Computed values

HSE06 ΔSCF on r²SCAN+rVV10 geometries run on (101)-oriented α-cristobalite SiO2 with a single-silanol surface concentration of 4.9 × 10¹⁴ cm⁻², N atom (in C10H23MoN3; bonded to 2 C and Mo) of the adsorbed product of the step O-Mo(NtBu)2(NMe2)* + O → O-Mo(NtBu)2(NMeCH2)* + OH (earlier: Mo(NtBu)2(NMe2)2 binds at O-H and loses NMe2 as HNMe2), coverage 0.61 per nm² (remark: its lab check passed, but had no case like this; the product may have lower forms) finished: nitrogen 1s ionisation energy referred to the adsorbate-free surface's vacuum level after calibration against a single measured line = 405.25 eV
HSE06 ΔSCF on r²SCAN+rVV10 geometries run on bare Ge(100) in the p(2×2) buckled-dimer reconstruction, N atom (in C6H18HfN3; bonded to 2 C and Hf; one of 2 alike) of the adsorbed product of the step Hf(NMe2)4 → Hf(NMe2)3* + NMe2*, coverage 0.78 per nm² (remark: its lab check passed, but had no case like this; the product may have lower forms) finished: nitrogen 1s ionisation energy referred to the adsorbate-free surface's vacuum level after calibration against a single measured line = 403.22 eV
r²SCAN ΔSCF on r²SCAN+rVV10 geometries run on β-Si3N4(0001) with 6.0 Si-H and 6.0 NH per nm², surface N atom (bonded to 3 Si; level with the surface's top heavy atom; one of 3 alike) (remark: its lab check passed, but had no case like this) finished: N 1s photoelectron peak position on a vacuum-referenced binding-energy scale calibrated with one experimental line = 401.46 eV, ΔBE(N 1s) vs. the substrate peak = -0.03 eV, N 1s XPS shift due to initial-state effects, measured from the substrate's own peak = -0.10 eV, ΔBE_final(N 1s) vs. substrate peak = 0.07 eV
r²SCAN ΔSCF on r²SCAN+rVV10 geometries run on Ir(111) slab with a p(2×2) array of O adatoms in threefold fcc positions (¼ monolayer), N atom (bonded to 2 H and C, and to Ir of the surface) of intact adsorbed aniline, coverage 0.98 per nm² (remark: its lab check passed, but had no case like this; a bond of the surface opens) finished: nitrogen 1s electron binding energy below the Fermi level after calibration against a single experimental peak = 400.31 eV
PBEsol ΔSCF on r²SCAN+rVV10 geometries run on bare GaAs(110), N atom (in C6H18HfN3; bonded to 2 C and Hf; one of 2 alike) of the adsorbed product of the step Hf(NMe2)4 → Hf(NMe2)3* + NMe2*, coverage 0.74 per nm² (remark: its lab check passed, but had no case like this; the product may have lower forms) finished: nitrogen 1s ionisation energy referred to the adsorbate-free surface's vacuum level after calibration against a single measured line = 403.34 eV
HSE06 ΔSCF on r²SCAN+rVV10 geometries run on pristine surface of amorphous InGaZnO4, N atom (in C6H15InN; bonded to 3 C and In) of reacted (3-dimethylaminopropyl)dimethylindium (split into C6H15InN (on O) and CH3 (on In)), coverage 0.86 per nm² (remark: its lab check passed, but had no case like this; one small patch, and a learned potential made the glass; other products may be lower) finished: nitrogen 1s ionisation energy referred to the adsorbate-free surface's vacuum level after calibration against a single measured line = 405.85 eV
PBEsol ΔSCF on r²SCAN+rVV10 geometries run on Ru(0001), with a quarter layer of O in hcp hollows (2×2), N atom (bonded to 2 C and Si; one of 3 alike) of intact adsorbed SiH(NMe2)3, coverage 0.99 per nm² (remark: its lab check passed, but had no case like this; at best metastable, as a reacted form is lower) finished: nitrogen 1s electron binding energy below the Fermi level after calibration against a single experimental peak = 399.08 eV
PBEsol ΔSCF on r²SCAN+rVV10 geometries run on bare RuAl(110), N atom (bonded to N, and to Ru of the surface) of intact adsorbed N2, coverage 1.00 per nm² (remark: its lab check passed, but had no case like this) finished: nitrogen 1s electron binding energy below the Fermi level after calibration against a single experimental peak = 400.29 eV